Computed values

Crystal  System  Method  Remark  Core-level S 2p3/2 binding-energy shift (relative to S bonded to 2 C in gaseous thiophene) [eV]
bare monoclinic HfO2(-111)  S atom (bonded to 2 C, and to Hf of the surface) of intact adsorbed thiophene, coverage 0.76 per nm²  PBEsol ΔSCF on r²SCAN+rVV10 geometries  not checked against measurements  -0.20